Calculations on the fourth transition state in the aqueous cleavage of the Si-N bond of Si(NHSiH3)F2-NHSiH3 (a cluster model of silicon nitride) by two HF (3 further explicit waters, etchant at 1 mol/L, its parts already together, associative path; at this point: Si-O forms) with ωB97M-V/SMD//B3LYP-D4 yield a Wiberg bond index of the Si–N bond to the leaving group of 0.52, an intrinsic atomic orbital (IAO) charge on the Si center of 1.98 e, an IAO partial charge of the leaving nitrogen atom of -0.94 e and a Wiberg index of the developing Si···O bond of 0.04.

With ωB97M-V/SMD//B3LYP-D4, we obtain for the fourth transition state in the aqueous cleavage of the Si-N bond of Si(NH2)2(OH)-NHSiH3 (a cluster model of silicon nitride) by water (6 further explicit waters, in pure water, associative path; at this point: H transfer) a Wiberg bond index of the Si–N bond to the leaving group of 0.53, an intrinsic atomic orbital (IAO) charge on the Si center of 1.76 e and an IAO partial charge of the leaving nitrogen atom of -1.04 e.

With ωB97M-V/SMD//B3LYP-D4, we obtain for the third transition state in the aqueous cleavage of the Si-N bond of SiF3-NHSiH3 (a cluster model of silicon nitride) by water (helped by H2SO4) (3 further explicit waters, etchant at 1 mol/L, its parts already together, associative path; at this point: Si-O forms and H transfer) a Wiberg bond index of the Si–N bond to the leaving group of 0.47, an intrinsic atomic orbital (IAO) charge on the Si center of 2.00 e, an IAO partial charge of the leaving nitrogen atom of -0.94 e and a Wiberg index of the developing Si···O bond of 0.05.

With ωB97M-V/SMD//B3LYP-D4, we obtain for the first transition state in the aqueous cleavage of the Si-N bond of Si(OSiH3)3-NHSiH3 (a cluster model of silicon oxynitride) by H2F3⁻ (3 further explicit waters, etchant at 1 mol/L, associative path; at this point: Si-F forms and 2 H transfers) a Wiberg bond index of the Si–N bond to the leaving group of 0.80, an intrinsic atomic orbital (IAO) charge on the Si center of 1.85 e, an IAO partial charge of the leaving nitrogen atom of -1.18 e and a Wiberg index of the developing Si···F bond of 0.15.

With ωB97M-V/SMD//B3LYP-D4, we obtain for the fourth transition state in the aqueous cleavage of the Si-N bond of Si(NH2)2(OH)-N(SiH3)2 (a cluster model of silicon nitride) by H3PO4 with H3O⁺ (3 further explicit waters, etchant at 1 mol/L, its parts already together, associative path; at this point: H transfer) a Wiberg bond index of the Si–N bond to the leaving group of 0.54, an intrinsic atomic orbital (IAO) charge on the Si center of 1.75 e and an IAO partial charge of the leaving nitrogen atom of -1.22 e.

Calculations on the fifth intermediate in the aqueous cleavage of the Si-N bond of Si(NH2)2F-N(SiH3)2 (a cluster model of silicon nitride) by H3PO4 with H3O⁺ (3 further explicit waters, etchant at 1 mol/L, its parts already together, associative path; at this point: adduct) with ωB97M-V/SMD//B3LYP-D4 yield a Wiberg bond index of the Si–N bond to the leaving group of 0.46, an intrinsic atomic orbital (IAO) charge on the Si center of 1.80 e and an IAO partial charge of the leaving nitrogen atom of -1.09 e.

Calculations on the fourth transition state in the aqueous cleavage of the Si-N bond of Si(NH2)3-NHBH2 (a cluster model of SiBN) by water (helped by H3PO4) (3 further explicit waters, etchant at 1 mol/L, associative path; at this point: Si-O forms and H transfer) with ωB97M-V/SMD//B3LYP-D4 yield a Wiberg bond index of the Si–N bond to the leaving group of 0.73, an intrinsic atomic orbital (IAO) charge on the Si center of 1.78 e, an IAO partial charge of the leaving nitrogen atom of -0.95 e and a Wiberg index of the developing Si···O bond of 0.07.

With ωB97M-V/SMD//B3LYP-D4, we obtain for intermediate IM1 of aqueous-phase Si–N cleavage by H₃PO₄ in the Si3N4 model cluster SiF₃-NHSiH₃ (6 further explicit waters, etchant at 1 mol/L, associative path; at this point: adduct) a Wiberg bond index of the Si–N bond to the leaving group of 0.77, an intrinsic atomic orbital (IAO) charge on the Si center of 1.96 e, an IAO partial charge of the leaving nitrogen atom of -1.18 e and a Wiberg bond order (WBO) of the new silicon–oxygen bond of 0.61.

Calculations on the seventh transition state in the aqueous cleavage of the Si-N bond of Si(NH2)3-NHSi(OH)3 (a cluster model of silicon nitride) by HF with H3O⁺ (3 further explicit waters, etchant at 1 mol/L, its parts already together, associative path; at this point: Si-N breaks) with ωB97M-V/SMD//B3LYP-D4 yield a Wiberg bond index of the Si–N bond to the leaving group of 0.11, an intrinsic atomic orbital (IAO) charge on the Si center of 1.82 e and an IAO partial charge of the leaving nitrogen atom of -1.03 e.